First-principles data

Task: estimate the HSE06 on r²SCAN+rVV10 geometries result for bilayer WSSe with the S–S interface (Se–W–S/S–W–Se) and AbA BcB stacking (biaxially strained by -2%, stacking written from the bottom layer up, anion sites capitalized) (remark: not checked against measurements).
Answer: splitting of the top two valence bands at K 56 meV and mean electrostatic potential at the upper layer's atoms minus the lower's -51.5 mV